Computed values

Crystal & Space group & Case & Theory & Remark & Substitutional energy [eV] \\
\hline
D019 WCo3 & P63/mmc, hexagonal & point defect Sr_W, 1 in every 6 substituted & DFT-r2SCAN & doubtful: it includes the strain energy of another functional's geometry & 4.26 \\